Calculated properties

DFT (LDA) gives a (0001) thin film of Al (around 12 Å in thickness) a work function of 4.28 eV.
DFT (PBE) predicts that the (111) surface of L12 Al3Li (6.9 Å thick film) (remark: doubtful) has a density of states within about 0.2 eV of the Fermi level of 0.542 states/eV per atom.
PBE+D3 predicts that a zinc-on-aluminum substitution (ZnAl) (site 2 of 4) in Al4Se3S (#156) (substitution level 1/16) (remark: doubtful: the moment doesn't fit the electron count, so bands are partly filled on this k-mesh) has a net spin moment of the cell of 0.556 μB and a largest spin moment on one atom of 0.029 μB.
DFT (PBEsol) gives a phosphorus-on-germanium substitution (PGe) in Si3C2Ge (#4) (substitution level 1/4) a substitution energy of -0.53 eV.
DFT (PBEsol) predicts that HfSiS (P4/nmm) has a highest zone-centre vibration of the computed cell of 436.6 cm⁻¹.
AM05 gives CdRbBr3 (#221) a volume of 33.9 Å³ per atom.
DFT (r2SCAN) predicts that Ir3Te5Se (Cm) has a density of states within about 0.4 eV of the Fermi level of 0.215 states/eV per atom and an energy of mixing from IrTe2 and IrSe2 in the C2/m structure of -5.099 meV/atom.
DFT (PBE) predicts that In5P4Sb (#119) has a computed gap between filled and empty levels of 0.000 eV.